DFT results

When a single W adatom on Ru(0001) with Ni in a quarter of its top layer is calculated with r²SCAN+rVV10 (remark: the added element's arrangement is assumed), the adatom–Ru bond length (shortest) at the most stable site is 2.33 angstrom, the vertical distance above the outermost atom of the clean surface, at the minimum-energy site is 1.68 angstrom, the Bader charge in the ground-state adsorption site is 0.50 e and the abs(μ_spin) on the adatom (Hirshfeld, lowest site) is 0.00 μ_B. We ran scalar-relativistic r²SCAN on a neutral Rb atom interacting with a neutral Ru atom in vacuum (for the lowest state found, signed by the polarity of the ruthenium end) and found that its dipole moment at a separation of 2.2 Å is -5.97 D, its dipole moment at a separation of 2.4 Å is -6.34 D and its dipole moment at a separation of 2.6 Å is -6.78 D. When [Ti(OH)4(H2O)2](aq) + C6H9NO6 ⇌ [Ti(C6H6NO6)(OH)(H2O)](aq) + 4 H2O (ligand, in any protonation state: nitrilotriacetate) is calculated with PBE0-D3(BJ)/SMD//B3LYP-D4 with 12 explicit outer waters (remark: not checked against measurements, and ωB97M-V/SMD's mean absolute error on binding constants is 1.8 log units; a structure keeps a stray imaginary mode), the log Keq at 25 °C is 17.7. When substitutional Nb at the Mo site in a freestanding 2H-MoS2 monolayer under a tensile biaxial strain of 2% is calculated with rev-vdW-DF2, the q at EF = E_VBM + Eg/2 is -1 e. We ran DFT-r2SCAN on Eu-doped polar orthorhombic HfO2 (Pca2₁) with Eu on 6.25% of cation sites and charge-compensating vacancies on 1.56% of O sites (fully relaxed (zero stress), one Hf30Eu2O63 SQS realization, single ferroelectric domain, Voigt axes 1 ∥ long lattice vector and 3 ∥ P counted from fluorite) (remark: not checked against measurements) and found that its elastic stiffness C44 is 90 GPa, its elastic stiffness C55 is 80 GPa and its elastic stiffness C66 is 119 GPa. When GaN(10-10) with one NH2 on each top Ga and one H on each top N, with adsorbed HF (coverage 1.01 per nm², reacted: split into F (unbound) and H (on N), 1 F-H bond opened) is calculated with r²SCAN+rVV10 (remark: not checked against measurements; other products may be lower), the adsorption energy with surface reaction, referenced to the gas-phase molecule (exothermic negative) is -1.16 eV. We ran r²SCAN+rVV10//rev-vdW-DF2 on AlF3 adsorbed on Ir(111) (remark: the same calculation in rev-vdW-DF2 missed its lab check) and found that its chemisorption or physisorption energy (negative if bound) is -1.69 eV and its formation energy referenced to solid Al and gas-phase HF and H2 is -5.48 eV. When the reaction Si-F + H2O → Si-OH + HF of one molecule with one Si-F bond in fluorinated silica glass (SiOF) at 7 at.% F (simulated as Si36F8O68) (attack at Si bearing 1 F and 3 O, leaving F attached to 1 Si, at one 1.59 Å bond selected for a low-energy TS) is calculated with transition-state theory on r²SCAN+rVV10 (remark: not checked against measurements; the glass is a bond-switching model; no tunnelling or back reaction), the lg A at 900 °C (prefactor A in s⁻¹, incl. ZPVE contribution) is 11.5. We ran DFT-r2SCAN on one added water molecule (whole or as two hydroxyls) in amorphous In-Zn oxide (In:Zn = 1:3) (charge 0, as two hydroxyls, with O bonded to Zn at 1.96 Å, Zn at 2.08 Å, Zn at 2.48 Å, and O bonded to Zn at 2.07 Å, In at 2.16 Å, Zn at 2.37 Å) (remark: a learned potential made the glass) and found that its highest harmonic vibrational frequency of the defect atoms (host fixed) is 3774 1/cm and its mean QTAIM charge of those O atoms is -1.27 e. We ran DFT (LDA) on AlN (wurtzite), Sc content 12.5% of cation sites (zero stress, one Al42Sc6N48 SQS supercell, coherent switching path through the planar layered-hexagonal structure) (remark: the same calculation in r2SCAN+rVV10 missed its lab check; real films switch at far lower fields) and found that its intrinsic coercive field from the maximum slope of the switching path, forward is 19.6 MV/cm and its Ec,int from the path's maximum slope, backward direction is 19.6 MV/cm. We ran rev-vdW-DF2 on r²SCAN+rVV10 geometries on one NO molecule in carbon-doped oxide (SiCOH) with one CH3 for every three Si (amorphous Si30C10O55H30 model) (at the minimum-energy site of one simulation cell, centre 2.65 Å from the closest atom of the guest-free glass, closest contact O···H = 2.68 Å) (remark: not checked against measurements; the glass is a bond-switching model; the search can miss sites where the gas takes an electron or reacts) and found that its energy of solution from the gas phase (negative if energetically favourable) is -0.27 eV. When an In atom (bonded to 5 O at 2.06 to 2.21 Å) in InGaZnO4 (amorphous) (defect-free, melt-quenched sample 4) is calculated with HSE06 on r²SCAN geometries (remark: such values missed their lab check, which had only other elements; a learned potential made the glass), the QCC C_Q for In-115 is -135 MHz.